The recoil ejection of SiCl from the surface of silicon (100) (clean p(2×2) asymmetric-dimer starting surface, HCl uptake 0.8 nm⁻²) (SiCl with 3 Si-Si bonds to the surface given a translational kick straight out along the normal, its Si starting 1.94 Å under the highest atom, in a 1.18 nm² cell at 0 K) was studied in HSE06 on r²SCAN geometries (remark: the same calculation in r2SCAN missed its lab check on differences between elements' cohesive energies), where its E_removal (neutral SiCl to infinite separation, unrelaxed) equals 6.42 eV.

The recoil ejection of GeH2 from the surface of Si0.5Ge0.5(100)-(2×1), with one H on each dimer atom, then modified (added HF: 3.3 per nm²) (kick along the outward normal to the group GeH2 as a whole, which has 2 Ge-Si bonds to the surface and whose Ge lies 3.16 Å below the highest atom, 1.22 nm² cell at 0 K) was studied in RPBE on r²SCAN geometries (remark: not checked against measurements), where its E_removal (neutral GeH2 to infinite separation, unrelaxed) equals 3.75 eV.

The recoil ejection of O from the surface of initially adsorbate-free TiN(100) slab with O added at an areal density of 5.6 nm⁻² (outward normal impulse on an outermost oxygen atom bound to the surface via 2 titanium neighbors, 0.71 nm² simulation cell at 0 K) was studied in RPBE on r²SCAN geometries (remark: not checked against measurements), where its energy to remove a neutral O atom to infinity without relaxation equals 8.14 eV.

Within DFT (r2SCAN), the recoil ejection of F from the surface of fluorinated α-Al2O3(0001), with 15.3 bridging F per nm² (kick along the outward normal to the F atom, which has 2 F-Al bonds to the surface and is outermost, 1.37 nm² cell at 0 K) (remark: not checked against measurements) is found to have an energy to remove a neutral F atom to infinity without relaxation of 7.85 eV.

The recoil ejection of O from the surface of bare α-quartz SiO2(0001), closed by siloxane bridges (outward normal impulse on an outermost oxygen atom bound to the surface via 2 silicon neighbors, 1.44 nm² simulation cell at 0 K) was studied in DFT (r2SCAN) (remark: not checked against measurements), where its energy to remove a neutral O atom to infinity without relaxation equals 9.03 eV.

The recoil ejection of F from the surface of fluorinated monoclinic ZrO2(001), with 7.5 bridging F per nm² (outward normal impulse on an outermost fluorine atom bound to the surface via 2 zirconium neighbors, 1.07 nm² simulation cell at 0 K) was studied in PBEsol on r²SCAN geometries (remark: not checked against measurements), where its energy to remove a neutral F atom to infinity without relaxation equals 7.30 eV.

The recoil ejection of SiF from the surface of β-Si3N4(0001) with 6.0 F and 6.0 NH per nm² (kick 25° from the outward normal at a random open azimuth to the group SiF as a whole, which has 3 Si-N bonds to the surface and whose Si lies 1.28 Å below the highest atom, 1.50 nm² cell at 0 K) was studied in HSE06 on r²SCAN geometries (remark: not checked against measurements), where its E_removal (neutral SiF to infinite separation, unrelaxed) equals 13.37 eV.

Within PBEsol on r²SCAN geometries, the recoil ejection of Hf from the surface of fluorinated monoclinic HfO2(001), with 7.6 bridging F per nm² (kick along the outward normal to the Hf atom, which has 4 Hf-O and 2 Hf-F bonds to the surface and lies 1.13 Å below the highest atom, 1.06 nm² cell at 0 K) (remark: not checked against measurements) is found to have an energy to remove a neutral Hf atom to infinity without relaxation of 25.34 eV.

The recoil ejection of Br from the surface of surface obtained by adding 6.1 Br atoms per nm² to bare Cu(111) (outward normal impulse on an outermost bromine atom bound to the surface via 3 copper neighbors, 0.66 nm² simulation cell at 0 K) was studied in PBEsol on r²SCAN geometries (remark: the same calculation in r2SCAN missed its lab check on differences between elements' cohesive energies), where its energy to remove a neutral Br atom to infinity without relaxation equals 3.39 eV.

Within RPBE on r²SCAN geometries, the recoil ejection of F from the surface of surface obtained by adding 1.2 F atoms per nm² to bare W(110) (outward normal impulse on an outermost fluorine atom bound to the surface via 2 tungsten neighbors, 0.85 nm² simulation cell at 0 K) (remark: the same calculation in r2SCAN missed its lab check on differences between elements' cohesive energies) is found to have an energy to remove a neutral F atom to infinity without relaxation of 4.71 eV.

Within RPBE on r²SCAN geometries, the recoil ejection of Al from the surface of adsorbate-free NiAl(110) (kick along the outward normal to the Al atom, which has 6 Al-Ni and 4 Al-Al bonds to the surface and is outermost, 0.92 nm² cell at 0 K) (remark: not checked against measurements) is found to have an energy to remove a neutral Al atom to infinity without relaxation of 5.31 eV.